Computed values

Compound  Case  Theory  Nearest-neighbor Co-W distance (shortest) [Å]  Bader charge q_B of the Co impurity [e]  GB expansion along the plane normal, referenced to the clean GB [Å]
Co-decorated Σ3 (111)[1-10] STGB of BCC W  at interstitial sites, 1.44 atoms nm⁻² of solute  r2SCAN meta-GGA  2.26  -0.69  0.14